{"compound": "AgCuSn", "space_group": "I4mm", "method": "HSEsol", "atomic volume [Å3/atom]": 17}
{"compound": "BaSr3SSe3", "space_group": "Pmmm", "method": "rMS-RPBEl", "m_h* (harmonic average over directions) [m_e]": 0.536, "alloy formation enthalpy from the Pmmm parent compounds Ba4SSe3 and Sr4SSe3 [meV atom⁻¹]": 13.17}
{"compound": "Ti2AgB2", "space_group": "Cmmm", "method": "r²SCAN", "remark": "without LO-TO splitting", "highest phonon wavenumber at q = 0 (without LO–TO splitting) [cm⁻¹]": 892}
{"compound": "CaIrSn", "space_group": "P4/nmm", "system": "(001) in-plane biaxial strain of +1.5%", "method": "r2SCAN+SOC", "atomic volume [Å3/atom]": 24}
{"compound": "MnAuF6", "space_group": "R-3", "method": "PBEsol", "formation enthalpy [eV/atom]": -1.7}
{"compound": "ordered In0.5Al0.5N", "space_group": "Pmc21", "system": "(010) in-plane biaxial strain of -1.6%", "method": "r²SCAN", "longest In–neighbour distance in the first coordination sphere [Å]": 2.170, "lattice strain perpendicular to the (010) planes [%]": 1.229}
{"compound": "Ba2ScO3", "space_group": "Immm", "system": "+1.5% uniaxial strain along [001], other dimensions held", "method": "PBEsol", "remark": "without LO-TO splitting", "highest phonon wavenumber at q = 0 (without LO–TO splitting) [cm⁻¹]": 444}
{"compound": "orthorhombic SiS2", "system": "sheared by +1.8% between the [100] and [010] axes", "method": "PBEsol on HSE06 bands+SOC", "electron mobility (directional average, 300 K) [cm² V⁻¹ s⁻¹]": 81.20, "300 K hole mobility μ_p, avg. over crystal directions [cm² V⁻¹ s⁻¹]": 26.05}
{"compound": "SbRh3", "space_group": "Pm-3m", "system": "(001) in-plane biaxial strain of -1.2%", "method": "r²SCAN", "atomic volume [Å3/atom]": 15}
{"compound": "LaCr2Si2C", "space_group": "P4/mmm", "system": "-0.5% uniaxial strain along [001]", "method": "rMS-RPBEl", "theoretical E_gap [eV]": 0.0}
{"compound": "Y4Zr2C5N", "space_group": "Cm", "method": "BEEF-vdW", "formation enthalpy [eV/atom]": -0.6}
{"compound": "Ga2Al3P5", "space_group": "C2", "method": "PBEsol", "remark": "without LO-TO splitting", "highest phonon wavenumber at q = 0 (without LO–TO splitting) [cm⁻¹]": 439}
{"compound": "tetragonal perovskite KNbO3", "system": "uniaxially strained by -1.5% along [001]", "method": "PET-MAD-S 1.6 (machine-learned potential)", "strain energy per atom [meV atom⁻¹]": 0.827, "uniaxial stress (tension positive) [GPa]": -1.404}
{"compound": "BeZnSn2N4", "space_group": "I-4", "method": "M06-SX", "theoretical E_gap [eV]": 2.1}
{"compound": "ordered Ga0.75Al0.25Sb", "space_group": "Pmm2", "method": "PBEsol", "remark": "without LO-TO splitting", "highest phonon wavenumber at q = 0 (without LO–TO splitting) [cm⁻¹]": 318}
{"compound": "Be5MgS4Te2", "space_group": "P3m1", "method": "PBEsol", "elastic stiffness coefficient c33 [GPa]": 165.1, "elastic stiffness coefficient c44 [GPa]": 30.03, "Voigt-Reuss-Hill Poisson ratio ν_VRH": 0.267, "isotropic aggregate V_P [km s⁻¹]": 6.015, "aggregate shear-wave velocity V_S [km s⁻¹]": 3.390, "Θ_D (elastic) [K]": 427.8}
{"compound": "TiRuAuPt", "space_group": "Pmmm", "method": "MACE-MPA-0 (machine-learned potential)", "remark": "without LO-TO splitting", "highest phonon wavenumber at q = 0 (without LO–TO splitting) [cm⁻¹]": 216}
{"compound": "ordered In0.5Ga2.5N2As", "space_group": "P1", "method": "PBEsol", "min. optical phonon freq. at Γ (imag. as negative) [cm⁻¹]": 77.61}
{"compound": "TiCu3S4", "space_group": "P-43m", "method": "r²SCAN", "remark": "doubtful", "EPC constant λ": 0.633, "conduction-electron mean free path at 300 K [nm]": 1.735}
{"compound": "Mg3Cd3Se5Te", "space_group": "P3m1", "system": "-2.4% axial strain along [0001] at fixed cross-section", "method": "MACE-MPA-0 (machine-learned potential)", "strain energy per atom [meV atom⁻¹]": 3.631, "uniaxial stress (tension positive) [GPa]": -1.626}
{"compound": "MgCdHg4Te6", "space_group": "P3m1", "system": "(0001) in-plane biaxial strain of +1.5%", "method": "GAM", "theoretical E_gap [eV]": 0.0}
{"compound": "LuAlO3", "space_group": "R32", "system": "on the lattice of GaAlO3", "method": "DD-PBE0", "theoretical smallest direct gap [eV]": 8.133}
{"compound": "MgGa2SiO6", "space_group": "R3", "method": "WC", "formation enthalpy [eV/atom]": -2.4}
{"compound": "Ag2FePbS4", "space_group": "Fmm2", "method": "PBEsol", "magnetic moment per atom [Bohr magnetons per atom]": 0.0}
{"compound": "Ru2Rh", "space_group": "P-6m2", "method": "HSE06", "electronic density of states near the Fermi level (within about 0.2 eV) [states/eV per atom]": 0.695}
{"compound": "BaLu2Se3", "space_group": "P-3m1", "method": "optB88-vdW", "remark": "without LO-TO splitting", "highest phonon wavenumber at q = 0 (without LO–TO splitting) [cm⁻¹]": 184}
{"compound": "TaNi2Cu", "space_group": "I4/mmm", "method": "MACE-MPA-0 (machine-learned potential)", "remark": "without LO-TO splitting", "highest phonon wavenumber at q = 0 (without LO–TO splitting) [cm⁻¹]": 211}
{"compound": "GdScO2", "space_group": "R-3m", "method": "MACE-MPA-0 (machine-learned potential)", "elastic stiffness coefficient c44 [GPa]": 39.36, "Voigt-Reuss-Hill Poisson ratio ν_VRH": 0.294, "isotropic aggregate V_P [km s⁻¹]": 5.269, "aggregate shear-wave velocity V_S [km s⁻¹]": 2.846, "Θ_D (elastic) [K]": 361.9}
{"compound": "ordered Cd0.5Zn0.5PbAs2", "space_group": "I-4", "system": "in the unit cell of MgZnPb2As4", "method": "PBEsol", "theoretical E_gap [eV]": 0.0}
{"compound": "Pd5Al3", "space_group": "Cmmm", "method": "rVV10", "remark": "doubtful: it includes the strain energy of another functional's geometry", "formation enthalpy [eV/atom]": -0.7}
{"compound": "AlS", "space_group": "R-3m", "method": "rev-vdW-DF2", "remark": "without LO-TO splitting", "highest phonon wavenumber at q = 0 (without LO–TO splitting) [cm⁻¹]": 489}
{"compound": "MgHgCdS3", "space_group": "Imm2", "system": "in the unit cell of MgHgZnS3", "method": "PBEsol", "remark": "doubtful", "mean electronic dielectric constant ε_∞": 6.338, "long-wavelength refractive index n_∞ averaged over polarisation directions": 2.518}